Task: estimate the HSE06 result for Cl6GeK2Mg (R-3).
Answer: calculated density 2.440 g/cc, mean nearest-neighbour (NN) spacing 2.658 Å, unit-cell edge length a 7.244 Å, unit cell dimension c 17.43 Å and mean distance between the magnesium site and the 3 closest atoms 2.516 Å

Q: What does PBEsol give for H6K2Sn (P-3m1)?
A: The minimum optical phonon frequency ω_min at the Γ point (imaginary modes negative) is 102.7 cm-1.

Task: estimate the r2SCAN result for SSeTe4Zr3 (P3m1) (+1% (0001) biaxial strain).
Answer: DOS within ~0.2 eV of EF 0.131 states/eV per atom

Task: estimate the AM05 result for lithium caesium sulphate (F-43m) (constrained to the CsLiSeO4 lattice) (remark: without LO-TO splitting).
Answer: ω_max(Γ) 1037 cm-1

Q: What does r2SCAN give for NiZrF6 (Fm-3m)?
A: The magnetic moment per atom is 0.25 μ_B/atom.

Q: What does MACE-MPA-0 (machine-learned potential) give for AgCu2Pt (Fm-3m)?
A: The average volume per atom is 14.4 Å³ per atom.

Q: What does PBEsol give for InN6ScW2 (Pm) (-3% (100) biaxial strain)?
A: The strain-induced change in total energy is 16.59 meV atom⁻¹ and the average in-plane stress (σxx + σyy)/2 (tensile > 0) is -6.233 GPa.

Q: What does TPSSh give for B2NP (P-4m2) (P = 2 GPa)?
A: The computed VBM–CBM gap is 1.09 eV.